Simulation summary

1. tetragonal CCr$_{2}$LaSi$_{2}$ (P4/mmm, No. 123): DFT (PBEsol) shear modulus of elasticity 124.1 GPa, Young's modulus E 297 GPa
2. orthorhombic Ba$_{2}$CuF$_{6}$ (Cmce, No. 64): r2SCAN+U+rVV10 shear modulus of elasticity 27 GPa, Young's modulus E 71 GPa